First-principles data

When the reaction Hf(hfac)* + 3 F* → Hf vacancy + HfF3(hfac)(g) at a top Hf atom (originally bonded to 5 F and 1 O) on amorphous HfO2 surface with an F coverage of 6.7 nm⁻² (simulation cell with a 1.19 nm² cross-section parallel to the surface) is calculated with HSE06-D3(BJ)//r2SCAN+rVV10 (remark: not checked against measurements; a state may be metastable; one patch of a glass that a learned potential made; the surface is metastable, as it has a lower form), the desorption energy of the volatile etch product is 4.34 eV.
When the Cu(110) slab with a single Ge-for-Cu substitution at 3.7 Å depth is calculated with BEEF-vdW on rescaled rev-vdW-DF2 geometries (remark: the same calculation in rev-vdW-DF2 missed its lab check on pure metals), the Ge_Cu defect formation energy with chemical potentials from solid Ge and solid Cu is 0.09 eV.
We ran scalar-relativistic CCSD(T) on the Al + P system (two neutral atoms in free space) (head-on impact, CM-frame energies, lowest electronic state obtained) (remark: not checked against measurements) and found that its minimum approach distance at an energy of 1000 eV is 0.3913 angstrom and its minimum approach distance at an energy of 3000 eV is 0.2381 angstrom.
When an O atom (bonded to C and Si, and to Ti of the surface) of intact adsorbed SiMe3(OEt) on clean (100) surface of TiN (surface concentration Γ = 0.86 nm⁻²) is calculated with r2SCAN ΔSCF on r2SCAN+rVV10 geometries (remark: not checked against measurements; the hole is probably overscreened in this small cell), the core-level O 1s binding-energy shift (relative to O bonded to C and Si in gaseous SiMe3(OEt), after adding the adsorbate-free surface's work function) is -0.56 eV and the final-state (screening) part of the O 1s shift (relative to O bonded to C and Si in gaseous SiMe3(OEt), after adding the adsorbate-free surface's work function) is -1.95 eV.
We ran PBEsol on HSE06 geometries on substitutional silver (Ag_Si) in diamond cubic silicon (charge -1, spin 1, about C3v symmetry, nucleus: Si with 4 Si at 2.36 Å, 5.94 Å from the atom with the most spin, mean of 6 alike) (remark: the ground state is unsure; the isotropic part lacks core polarization) and found that its ²⁹Si Fermi contact term is -13.2 MHz and its axial component b of the ²⁹Si hyperfine tensor (A∥ = a + 2b) is -2.07 MHz.
When MoBr2/MoSi2(10-11) (hexagonal phase, Si termination) is calculated with RPBE//rev-vdW-DF2 (remark: the same calculation in rev-vdW-DF2 missed its lab check; some starts fell apart, so it may be short-lived), the formation energy w.r.t. Mo(s) + HBr(g) + H2(g) is -1.61 eV.
We ran binary-encounter-Bethe (BEB) theory on Hartree-Fock orbitals with an ωB97M-V threshold on gaseous Mo(NtBu)2Br2 (name: dibromobis(tert-butylimido)molybdenum) (remark: not checked against measurements; Hartree-Fock's electronic state may differ from DFT's) and found that its total EI cross section (70 eV) is 35.7 Å², its total EI cross section (100 eV) is 34.7 Å², its total EI cross section (200 eV) is 27.5 Å², its total EI cross section (500 eV) is 16.1 Å² and its total EI cross section (1000 eV) is 9.71 Å².
When a freestanding (10-10) thin film (t = 0.7 nm) of ruthenium metal (P6_3/mmc) (6 atomic planes, both surfaces ending in Ru 0.78 Å above the adjacent plane as cut) is calculated with PBEsol + non-self-consistent spin-orbit coupling on rescaled r2SCAN geometries (remark: functionals differ widely on its moments), the density of states at the Fermi level is 1.63 states/(eV atom).
We ran harmonic transition-state theory on RPBE//rev-vdW-DF2 on the reaction Si2* → 2 Si* on Si-terminated TaSi2(10-12) (remark: the surface itself rearranges; the saddle has no imaginary mode on a rigid slab) and found that its log10 of the forward rate coefficient in s⁻¹ at 200 °C is 4.8, its log10 of the forward rate coefficient in s⁻¹ at 300 °C is 6.2 and its log10 of the forward rate coefficient in s⁻¹ at 400 °C is 7.2.
When the aqueous cleavage of the Si-O bond of Si(OSi(OH)3)2F-OSi(OH)3 (a cluster model of SiO2) by OH⁻ (3 additional explicit H₂O, etchant at 1 mol L⁻¹, associative reaction path) is calculated with ωB97M-V/C-PCM//B3LYP-D4 (remark: this method missed its lab check), the complexation free energy at 25 °C (reactant complex minus separated reactants) is -57.8 kJ/mol, the first transition-state free energy with respect to infinitely separated reactants (silicon–oxygen bond formation and hydrogen transfer, 25 °C) is 1.4 kJ/mol, the relative Gibbs energy of the intermediate adduct (25 °C, separated reactants taken as zero) is -47.9 kJ/mol, the relative free energy of TS2 at 25 °C (Si-O cleavage, separated reactants taken as zero) is -16.6 kJ/mol and the relative free energy of the product complex (PC) at 25 °C, with the sum of the isolated reactants set to zero is -48.1 kJ/mol.
When the reaction C4H11OSi* → CH3* + C3H8OSi* at a full inhibitor layer of methoxytrimethylsilane (bound by SiMe3(OMe) → SiC4H11O* + ½ H2; 2.7 per nm²) on bare W(110) slab (cell footprint 1.48 nm²) is calculated with r2SCAN+rVV10 (remark: other bonds change too; some of the layer's molecules broke further as it was packed), the dTS(O–C) of the bond cleaved in the reaction is 1.95 angstrom, the lower bound on ν_imag of the transition state is 746 cm⁻¹ and the Ea(with ZPE) − Ea(without ZPE) is -0.12 eV.
When N at the Σ7 (321)[-111] symmetric tilt grain boundary in fcc Ir (one solute atom per 0.83 nm²) is calculated with DFT-r2SCAN (remark: not checked against measurements), the solute segregation energy at the fracture surface, lowest-energy site of both surfaces, relative to an interstitial site in bulk Ir (negative means attraction to the surface) is -3.23 eV.
We ran r2SCAN+rVV10 on polar orthorhombic (Pca21) Hf0.5Zr0.5O2 with Ca on 6.25% of the cation sites and W on 6.25% of the cation sites (stress-free, one quasi-random Hf14Zr14Ca2W2O64 cell) and found that its direction-averaged clamped-strain static permittivity is 24.4, its low-frequency dielectric constant along [100], the long axis, at constant strain is 21.1, its ε22^S (static) is 26.5 and its static dielectric constant parallel to the polarization axis c at constant strain is 25.5.
When one S atom captured by the Al monovacancy in scandium trialuminide (Pm-3m) (S coordinated by 8 Al and 4 Sc, vacancy formation energy included, S referenced to S2 gas and removed Al to elemental Al) is calculated with PBEsol on rescaled r2SCAN geometries (remark: not checked against measurements), the E_sol (no ZPE) is -0.31 eV and the energy of solution corrected for zero-point vibrations using r2SCAN frequencies is -0.30 eV.
We ran DFT-HSE06 on an arsenic substitutional on sulfur (As_S) in 2H-molybdenum disulphide (P6_3/mmc) (remark: may be too deep; not checked against measurements) and found that its (1−/0) thermodynamic transition level above the valence band edge is 0.10 eV and its (1−/0) thermodynamic transition level below the conduction band edge is 1.34 eV.
We ran harmonic transition-state theory on rev-vdW-DF2 on the elementary step SiHF3* + * → SiHF2* + F* on NiSi2(111) with Si termination (remark: this method missed its lab check on barriers) and found that its log10 of the forward rate coefficient in s⁻¹ at 200 °C is 0.7, its log10 of the forward rate coefficient in s⁻¹ at 300 °C is 2.6, its log10 of the forward rate coefficient in s⁻¹ at 400 °C is 3.9, its 300 °C reverse rate constant per site at unit coverages, log10(k/s⁻¹) is -0.8 and its log10 of the probability of reaction per surface impingement from the gas at 300 °C is -11.1.